[PBEsol ΔSCF on r2SCAN+rVV10 geometries] silanol-terminated SiO2 (α-cristobalite, (101) face) with 4.9 single ≡Si–OH sites per nm², C atom (in CH4Al; bonded to 3 H and Al) of the adsorbed product of the step O-AlMe(OiPr)* → O-AlHMe* + Me2C=O (earlier: AlMe2(OiPr) monomer binds at O-H and loses Me as CH4), adsorbed at an areal density of 0.61/nm² (remark: not checked against measurements; the product may have lower forms): ΔBE(C 1s) vs. C bonded to 3 H and Al in AlMe2(OiPr)(g) = -0.66 eV
[r2SCAN ΔSCF on r2SCAN+rVV10 geometries] hydroxylated monoclinic HfO2 (-111) facet with 2.3 terminal OH and 2.3 μ-OH groups per nm², C atom (bonded to O and Co, and to O of the surface) of intact adsorbed Co(CO)3(NO), adsorbed at an areal density of 0.76/nm² (remark: not checked against measurements; a bond of the surface opens; less sure, as electrons probably drifted into a level that the hole pulls down): C 1s BE shift (ref. C bound to O and Co in Co(CO)3(NO) gas) = -1.46 eV, final-state term of the C 1s core-level binding energy shift relative to the free Co(CO)3(NO) molecule, C bonded to O and Co = -1.73 eV